Calculated properties

the reaction Ir(C2H4)2(acac)* → Ir(C2H4)(acac)* + C2H4* on Ir(111) precovered with 5.6 NH per nm² (1.61 nm² cell, acac: acetylacetonate) was studied in rev-vdW-DF2 (remark: the layer has a lower arrangement that the search missed; the layer rearranges into a higher form than its reference, and a lower one may exist; the search may have missed a lower arrangement of the layer), where its stretched Ir-C bond length in the TS geometry (bond breaking) equals 3.08 Å, its TS imaginary mode frequency with a frozen slab (absolute value) equals 65 cm-1, its net Bader charge of the adsorbate at the transition state equals -0.44 e and its ZPE difference between transition state and initial state equals -0.11 eV.